Calculated properties

Task: estimate the r2SCAN result for ruthenium diantimonide (RuSb2) (Pa-3, No. 205).
Answer: bulk modulus 117 GPa

Q: What does r2SCAN give for the (112) AlPt5Si surface (P4/mmm, No. 123)?
A: The surface energy is 1.79 J/m2.

Q: What does r2SCAN+rVV10 give for ordered CsSn0.5Ge0.5S2 (P21/c, No. 14)?
A: The density is 3.62 g/cm³, the energy above competing phases is 68 meV/atom and the cohesive energy is 3.61 eV/atom.

Q: What does r2SCAN give for Fe4Ga4B (P4/mcc) (remark: the magnetic order is undecided)?
A: The largest atomic moment is 2.45 μB, the magnetisation is 0.87 T, the size of the spin polarisation at Fermi level is 23 % and the lead of parallel spins over the best other order is 2 meV per magnetic atom.

Q: What does r2SCAN give for K4Te2S (P42/mcm)?
A: The volume is 35.6 Å³/atom.

Task: estimate the r2SCAN result for a neutral S vacancy in BaPdS2 (Cmcm).
Answer: change of the net moment by a vacancy 0.00 μB

Task: estimate the r2SCANh result for Cd7P16Pd (P1, No. 1).
Answer: calculated band gap 0.65 eV

Q: What does PBEsol give for Au3Hf3Ta7Ti2 (Cmmm, No. 65)?
A: The volume is 17.9 Å³/atom.